Simulation summary

Compound, Symmetry, System, Method, Remark, Result
an isolated pair of neutral Ti and Ni atoms, -, "lowest electronic state found, relative to the separate atoms", scalar-relativistic LDA, not checked against measurements, interatomic potential energy U(r) at r = 1.8 Å -4.393 eV
rutile-type TiO2 with 1 substitutional Sr on the Ti sublattice and 2 interstitial H per 8-formula-unit cell, -, "lowest-energy configuration found, relaxed to zero stress, space group Cm, parent rutile axes with a ≤ b", PBEsol, not checked against measurements; the rutile cell is partly reconstructed, lattice parameter a 4.867 angstrom; unit-cell dimension b 5.070 angstrom; c 2.982 angstrom; V per formula unit 36.23 Å^3; maximum angular distortion of the unit cell from 90° 10.0 °
bare C54-TiSi2(001), -, "MoCl5 adsorbed on a full inhibitor layer of butanethiol (bound by BuSH → C4H9S* + H*; 5.1 per nm²), 1.57 nm² cell, gas at 10 Pa", transition-state theory on rev-vdW-DF2//r²SCAN+rVV10, "not checked against measurements; each molecule is taken to wait as the bound ion; the adsorbed precursor is ionized, so this holds only at about one per cell; the slab has a lower form; with estimated vibrations", "log10 θ_eq of the intact molecule at 400 °C, neglecting reactions -4.3"
ZnO (P63mc) with In on 1.39% of the Zn sites (5.9×10²⁰ cm⁻³), -, "periodic array of neutral dopants, at the undoped r2SCAN lattice, no spin-orbit coupling", TASK on r²SCAN geometries, not checked against measurements, doping shift ΔE_v of the lowest-energy component of the split VB edge -0.255 eV; weight of the lowest split VBM level in the spectral function 8 %; doping-induced shift of the second-lowest VBM-derived level 0.009 eV; VBM spectral weight (second split component from the bottom) 89 %
HfO2 (Pca2₁), -, "(011) film, +1% biaxial strain, homogeneous switching with exchange of the polar and spacer layers", PBEsol, not checked against measurements, polarization switching barrier 84.2 meV per formula unit; spontaneous polarization P_s (half the switched charge along c) 52.0 μC cm⁻²
interstitial O in a non-crystalline In-Ga-Zn mixed oxide (In:Ga:Zn = 1:3:2 by moles of metal), -, "at a site where it rests at charge 0 as a peroxide ion, with O bonded to Ga at 1.87 Å, Zn at 2.05 Å, and O bonded to Zn at 2.07 Å, In at 2.14 Å, Fermi level at the conduction band minimum, against ½O2", HSE06 (relaxed in HSE06), "a learned potential made the glass; not checked against measurements, and a related check on crystals missed; one site in one model", E^f (q = 0) 1.05 eV; E^f (q = -2) -1.38 eV
"(Be, Si)-codoped w-AlN with Be on 4.17% and Si on 4.17% of cation sites", -, "zero stress, one Al44Be2Si2N48 special quasirandom structure (SQS)", r²SCAN+rVV10, -, mass per unit volume 3.276 g/cc; effective polar phonon frequency normal to the c axis 674 1/cm; effective polar phonon frequency parallel to c 620 1/cm
amorphous indium zinc oxide with an atomic In:Zn ratio of 1:5, -, O atom (of those within 4 Å) whose 1s level changes most at an O vacancy holding one H (charge +1), HSE06 on r²SCAN geometries, such values missed their lab check; a learned potential made the glass; some sites include a lasting rearrangement of the glass, "¹⁷O NMR quadrupolar coupling magnitude abs(C_Q), averaged over 6 sites 3.28 MHz; ¹⁷O NMR quadrupolar coupling magnitude abs(C_Q), lowest of 6 sites 1.32 MHz; greatest magnitude of C_Q = e²qQ/h for ¹⁷O among 6 sites 5.28 MHz; 1σ spread in the magnitude of C_Q(¹⁷O) across 6 sites 1.40 MHz"
pristine tungsten (110) substrate, -, "surface W atom (bonded to 10 W, and to 2 C of the adsorbate; 0.2 Å above the adsorbate-free surface's top heavy atom; one of 2 alike) beside intact adsorbed Mo(CO)6, surface coverage 0.88 nm⁻²", r²SCAN ΔSCF on r²SCAN+rVV10 geometries, "its lab check passed, but had no case like this; at best metastable, as a reacted form is lower", "W 4f7/2 BE (vs. E_F, one-point calibration to experiment) 31.53 eV; XPS chemical shift of W 4f7/2 from the substrate component 0.14 eV; initial-state term of ΔE_B(W 4f7/2) relative to the substrate line 0.32 eV; W 4f7/2 final-state shift vs. the substrate line -0.18 eV"
4H-SiC, -, "zinc incorporated on the silicon sublattice (Zn_Si), 4H polytype, Si(h) site, q = -2, no phonon-carrier scattering, defect concentration 1×10²⁰ cm⁻³, directionally averaged", PBEsol (partly with r²SCAN force constants) + T-matrix and Boltzmann transport, "the same calculation in r2SCAN missed its lab check on dopants that give free carriers; the defect's scattering is probably a little low; from a small supercell, whose images affect the defect strongly", phonon heat conductivity at a temperature of 200 K 334 W m⁻¹ K⁻¹; phonon heat conductivity at a temperature of 400 K 138 W m⁻¹ K⁻¹; phonon heat conductivity at a temperature of 600 K 92.7 W m⁻¹ K⁻¹
B-Ta2O5, -, chlorine interstitial (Cl_i), r2SCAN, this charge state isn't settled, Cl–O nearest-neighbour bond length for charge +5 1.52 angstrom; Cl–O nearest-neighbour bond length for charge +3 1.62 angstrom
amorphous In-Ga oxide (In:Ga = 1:2), -, "Ga atom (bonded to 5 O at 1.87 to 2.10 Å), defect-free, quenched sample 1", r2SCAN, such values missed their lab check; a learned potential made the glass, NQCC C_Q for Ga-71 -23.1 MHz; asymmetry parameter η of the electric field gradient tensor 0.15
α-GeSe, "Pnma, no. 62", fluorine incorporated on the selenium sublattice (F_Se), HSE06, this method missed its lab check, highest stable charge state 1 e; lower end of the stable charge-state range -1 e
tetragonal Ca7Ni4Sn13, "P4/m, no. 83", after r2SCAN structural relaxation, r²SCAN + Boltzmann transport with a constant mean free path, this method missed its lab check; so anisotropic that a polycrystal's value can lie far from the mean, ordinary Hall coefficient R_0 at 295 K in a weak field parallel to a (negative for electron-like carriers) 3.53 ×10⁻¹⁰ m³/C; initial slope dρ_H/dB of the ordinary Hall resistivity at 295 K for B ∥ c (negative if electron-like) 29.9 ×10⁻¹⁰ m³/C; directionally averaged low-field Hall coefficient R_0 at T = 295 K 12.3 ×10⁻¹⁰ m³/C
cubic CoAl, "Pm-3m, no. 221", "free-standing 1.2 nm thick (110) film, slab of 6 atomic layers, ordered O adlayer (8.9 atoms/nm²) on the top surface, 300 K, transport along [001], projected onto atomic spheres", PBEsol, -, fraction of the ballistic conductance carried by layer 6 from the top (Al/Co) 22.2 %
"MoSi2(10-11) surface reaction SiF3* → SiF2* + F* (hexagonal crystal structure, Si-terminated slab)", -, -, rev-vdW-DF2, this method missed its lab check, E_a from the adsorbed reactant 0.06 eV